Calculations on the magnesium telluride MgTe (F4̄3m) with GGA-PBEsol yield a max. Γ phonon freq. (computed cell) of 279.9 cm⁻¹. Calculations on Mg₃Hf₂TiIr₃Al₃ (Imm2) with r2SCAN meta-GGA yield a max. Γ phonon freq. (computed cell) of 389.9 cm⁻¹ and an alloy formation enthalpy from the F4̄3m parent compounds MgTiIrAl and MgHfIrAl of 1.195 meV per atom. With r2SCAN meta-GGA, we obtain for In4Al2NSb2As3 (Pm) a max. Γ phonon freq. (computed cell) of 491.1 cm⁻¹ and an alloy formation enthalpy from the Pm parent compounds In₄Al₂NSb₅ and In₄Al₂NAs₅ of 20.71 meV per atom. Calculations on the strontium bismuth oxide SrBiO₃ (R3) with GGA-PBEsol yield a max. Γ phonon freq. (computed cell) of 563.0 cm⁻¹. With GGA-PBEsol, we obtain for Sn₃As₂Se₃S₃ (P1) a max. Γ phonon freq. (computed cell) of 332.9 cm⁻¹ and an alloy formation enthalpy from the P3̄ parent compounds Sn₃As₂S₆ and Sn₃As₂Se₆ of -0.299 meV per atom. Calculations on the magnesium lithium tin sulfide MgLi₂SnS₄ (I4̄2m) with r2SCAN meta-GGA yield a max. Γ phonon freq. (computed cell) of 372.1 cm⁻¹. With PET-OMAD-S+D3(BJ) (machine-learned potential), we obtain for Ga₂PSb (I4̄2d) a max. Γ phonon freq. (computed cell) of 367.2 cm⁻¹. With rVV10, we obtain for GeO (P4/nmm) a max. Γ phonon freq. (computed cell) of 519.7 cm⁻¹. Calculations on La₄Pt₄Sb₃As (Imm2) with r2SCAN meta-GGA yield a max. Γ phonon freq. (computed cell) of 203.3 cm⁻¹. With DFT-LDA, we obtain for GaAl₃As₂PSb (Pm) a max. Γ phonon freq. (computed cell) of 411.3 cm⁻¹. Calculations on the lanthanum bismuth aluminum oxide LaBiAl₂O₆ (I4mm) with r²SCAN+D3(BJ)-ATM yield a max. Γ phonon freq. (computed cell) of 788.1 cm⁻¹. With r2SCAN meta-GGA, we obtain for the sodium lithium beryllium sulfide Na₃LiBe₂S₄ (Cm) a max. Γ phonon freq. (computed cell) of 582.0 cm⁻¹ and an alloy formation enthalpy from the Ibam parent compounds Na₂BeS₂ and Li₂BeS₂ of 13.97 meV per atom. With PET-OMAD-S (machine-learned potential), we obtain for intermetallic TaTiCo (Ima2) a max. Γ phonon freq. (computed cell) of 272.3 cm⁻¹ and an alloy formation enthalpy from the I4/mcm parent compounds Ta₂Co and Ti₂Co of 16.91 meV per atom. With r2SCAN meta-GGA, we obtain for Ag₂ICl (P4/mmm) a max. Γ phonon freq. (computed cell) of 146.6 cm⁻¹. With r²SCAN+D3(BJ), we obtain for InGaTe₂I₂ (P1) a max. Γ phonon freq. (computed cell) of 241.2 cm⁻¹ and an alloy formation enthalpy from the C2/m parent compounds InTeI and GaTeI of 9.769 meV per atom. Calculations on Pb₄Sn₂S₂Te₃Se (C2) with PET-OMat-S (machine-learned potential) yield a max. Γ phonon freq. (computed cell) of 157.5 cm⁻¹. With HISS, we obtain for lithium niobate-type ZnGeO₃ a max. Γ phonon freq. (computed cell) of 810.6 cm⁻¹. Calculations on CdZn₃TeSe₃ (Pm) with r2SCAN meta-GGA yield a max. Γ phonon freq. (computed cell) of 214.0 cm⁻¹ and an alloy formation enthalpy from the Pmm2 parent compounds CdZn₃Se₄ and CdZn₃Te₄ of 16.07 meV per atom. With r²SCAN+D3(BJ), we obtain for the vanadium tungsten oxide VWO₅ (P4/n) a max. Γ phonon freq. (computed cell) of 1012 cm⁻¹ and a maximum site-projected spin moment of 0.746 μB. With GGA-PBEsol, we obtain for the niobium vanadium oxide Nb₃VO₁₀ (P1) a max. Γ phonon freq. (computed cell) of 1017 cm⁻¹ and an alloy formation enthalpy from the Cc parent compounds V₂O₅ and Nb₂O₅ of -12.75 meV per atom. With SevenNet-l3i5+D3(BJ) (machine-learned potential), we obtain for InBrCl₂ (P1) a max. Γ phonon freq. (computed cell) of 254.3 cm⁻¹ and an alloy formation enthalpy from the C2/m parent compounds InCl₃ and InBr₃ of 2.349 meV per atom. With r2SCAN meta-GGA, we obtain for Ba₄SbICl₄ (Cm) a max. Γ phonon freq. (computed cell) of 187.4 cm⁻¹. Calculations on Be₄SO₃ (P4̄3m) with r2SCAN meta-GGA yield a max. Γ phonon freq. (computed cell) of 967.3 cm⁻¹ and an alloy formation enthalpy from the F4̄3m parent compounds BeS and BeO of 298.5 meV per atom. Calculations on NaICl₂ (C2/c) with r²SCAN+D4 yield a max. Γ phonon freq. (computed cell) of 265.7 cm⁻¹.